Simulation summary

Formula; Space group; Theory; Largest atom-resolved magnetic moment [Bohr magnetons]; Magnetization [T]; Fermi-level spin polarization magnitude [%]; Energy advantage of parallel spin alignment over the best alternative arrangement [meV per magnetic atom]
Mn₃Ni₄Cu₂Al₃; Immm; DFT (PBE); 3.30; 0.91; 24; 72